Calculated properties

The etch step (*CH2)2(*O)SiF + HF(g) → (*CH2)2SiF2 + *OH (HF breaking the Si-O back bond; CH2 in place of two of the site's O neighbours) on α-cristobalite SiO2(101) with 4.9 single silanols per nm² (1.63 nm² cell) was studied in rev-vdW-DF2//r2SCAN+rVV10 (remark: r2SCAN+rVV10 missed its lab check on barriers), where its activation barrier (from the adsorbed state) equals 1.73 eV, its transition-state energy (relative to the separated reactants) equals 1.09 eV and its reverse barrier equals 1.22 eV.

The reaction SiH3CH3(g) → SiH2CH3* + H* (dissociative adsorption; SiH2CH3 goes to the Ge atom and H to the Si atom) at two bonded surface atoms (bare Si and bare Ge) on hydrogen-passivated silicon (110) surface outside the reaction site (in-plane supercell area 1.25 nm²) was studied in HSE06-D3(BJ)//r2SCAN+rVV10 with a ωB97M-V cluster correction (remark: r2SCAN+rVV10 missed its lab check on barriers), where its activation barrier (from the adsorbed state) equals 0.60 eV, its transition-state energy (relative to the separated reactants) equals 0.03 eV, its reverse barrier equals 2.22 eV and its overall barrier (largest rise from any state to a later one) equals 0.60 eV.

Within optB88-vdW//r2SCAN+rVV10, the reaction N-H* + HfCp2Cl2 → N-Hf(C5H5)2Cl* + HCl (HfCp2Cl2 = dichlorobis(cyclopentadienyl)hafnium) on amorphous Si3N4 surface with 4.3 NH2 nm⁻² and 4.3 NH nm⁻² (in-plane cell area 1.16 nm²) (remark: r2SCAN+rVV10 missed its lab check on barriers; its edge-sharing tetrahedra may be unusually reactive; one patch of a glass that a learned potential made; the adsorbed and transition states count from slightly different forms of the surface; the slab has a lower form) is found to have an activation barrier (from the adsorbed state) of 0.96 eV.

The etch step *HfF4 + *O + HF(g) + H2O(g) → *HfF4-F + *O-H + H2O(g) (HF splitting its H-F bond over HfF4 and O, with H2O as the proton's relay) on amorphous HfO2 with 6.7 F/nm² (initial bond lengths at one Hf site: Hf–O 1.96, 2.03, 2.03 Å, Hf–F 2.16, 2.18, 2.25, 2.43 Å, cell area 1.19 nm²) was studied in HSE06-D3(BJ)//r2SCAN+rVV10 (remark: not checked against measurements; a barrierless path may exist; a higher saddle may lie on the way; one patch of a glass that a learned potential made; one site of one small amorphous model; the saddle covers only a later part of the step; the surface is metastable, as it has a lower form), where its activation barrier (from the adsorbed state) equals 0.23 eV and its transition-state energy (relative to the separated reactants) equals -1.61 eV.

Within RPBE//r2SCAN+rVV10, the reaction Mo(MeCp)(CO)2(NO) → Mo(MeCp)(CO)2* + NO* (Mo(MeCp)(CO)2(NO) = dicarbonyl(methylcyclopentadienyl)(nitrosyl)molybdenum) on bare Mo(110) surface (in-plane cell area 1.12 nm²) (remark: r2SCAN+rVV10 missed its lab check on barriers; the adsorbed molecule has a nearly broken bond) is found to have an activation barrier (from the adsorbed state) of 1.47 eV.

Within rev-vdW-DF2//r2SCAN+rVV10, the etch step (*Si)GeH2Cl → *SiH + GeHCl(g) (GeHCl leaving) on H-covered Si(111) with one adatom bound to each topmost Si (A_cell = 1.15 nm²) (remark: r2SCAN+rVV10 missed its lab check on barriers; a lower path may exist; the products lie above the transition state; the saddle covers only part of the step) is found to have an activation barrier of 1.33 eV and an overall barrier (largest rise from any state to a later one, desorption included) of 1.44 eV.

The reaction N-H* + InMe3 → N-InMe2* + CH4 (first ligand exchange) on TiN(111), with a full layer of NH in the places of the next N (in-plane supercell area 0.93 nm²) was studied in rev-vdW-DF2//r2SCAN+rVV10 (remark: r2SCAN+rVV10 missed its lab check on barriers), where its activation barrier (from the adsorbed state) equals 0.82 eV, its transition-state energy (relative to the separated reactants) equals 0.29 eV, its reverse barrier (from the adsorbed products) equals 1.62 eV and its overall barrier (largest rise from any state to a later one, desorption included) equals 0.82 eV.

The etch step *AlF + HCl(g) → *AlF-Cl + H (on 1 O) (HCl splitting its H-Cl bond) on a-Al2O3 with 7.2 F atoms/nm² (at a site with one Al that starts bonded to F at 1.78, O at 1.80, O at 1.88, O at 1.88 and O at 1.88 Å, 1.11 nm² cell) was studied in rev-vdW-DF2//r2SCAN+rVV10 (remark: not checked against measurements; a lower path may exist; a surface atom is also pulled from its site; one patch of a glass that a learned potential made; one site of one small amorphous model; the surface is metastable, as it has a lower form), where its activation barrier (from the adsorbed state) equals 0.41 eV, its transition-state energy (relative to the separated reactants) equals -0.23 eV and its reverse barrier equals 0.88 eV.

Within ωB97M-V//r2SCAN+rVV10, the etch step *Zr + *OH + HF(g) → *Zr-F + H2O(g) (HF turning OH into H2O; once the site has reacted with 1 HF) on bare monoclinic ZrO2(001) (1.07 nm² cell) (remark: not checked against measurements; a barrierless path may exist; a lower path may exist; the surface is metastable, as it has a lower form) is found to have an activation barrier (from the adsorbed state) of 0.70 eV, a transition-state energy (relative to the separated reactants) of -0.14 eV and a reverse barrier (from the adsorbed products) of 0.88 eV.

The reaction RuCp2 → C10H9Ru* + H* (by C-H scission; RuCp2 = bis(cyclopentadienyl)ruthenium) on bare Cu(111) surface (in-plane cell area 0.88 nm²) was studied in r2SCAN+rVV10 (remark: this method missed its lab check on barriers), where its activation barrier (from the adsorbed state) equals 1.03 eV and its transition-state energy (relative to the separated reactants) equals 0.22 eV.

The etch step *WOCl + *Cl → WOCl2(g) (the W is an adatom, and takes Cl from the terrace) on W(110) + 0.9 Cl nm⁻² (terrace) (1.13 nm² slab cell) was studied in rev-vdW-DF2//r2SCAN+rVV10 (remark: not checked against measurements; a higher saddle may lie on the way; a lower path may exist), where its activation barrier equals 1.28 eV and its reverse barrier (from the adsorbed products) equals 0.26 eV.

The reaction GeH4(g) + H* → GeH3* + H2(g) (exchange with a surface group; the molecule's Ge atom gives one of its own H atoms to the leaving group, and takes the surface's) at a surface Ge atom on Ge(110) surface covered with adsorbed hydrogen (in-plane supercell area 1.36 nm²) was studied in rev-vdW-DF2//r2SCAN+rVV10 (remark: not checked against measurements; the saddle covers only part of the step), where its activation barrier (from the adsorbed state) equals 1.92 eV, its transition-state energy (relative to the separated reactants) equals 1.78 eV, its reverse barrier (from the adsorbed products) equals 2.23 eV and its overall barrier (largest rise from any state to a later one, desorption included) equals 1.92 eV.

Within r2SCAN+rVV10, the reaction F* + SiF3* → SiF4 (ligand's removal by a reducing agent's fragment; following SiF4 → SiF3* + F*; the grafted Si is bonded to three Ru of the surface) on bare Ru(0001) (1.01 nm² cell) (remark: not checked against measurements) is found to have an activation barrier of 0.32 eV and a reverse barrier (from the adsorbed products) of 0.12 eV.

The reaction BuSH → SBu* + H* (by S-H scission; BuSH = butanethiol) on native copper oxide modeled as Cu2O(100) with 5.6 bridging OH nm⁻² (in-plane cell area 1.43 nm²) was studied in rev-vdW-DF2//r2SCAN+rVV10 (remark: r2SCAN+rVV10 missed its lab check on barriers), where its activation barrier (from the adsorbed state) equals 0.64 eV and its transition-state energy (relative to the separated reactants) equals -0.03 eV.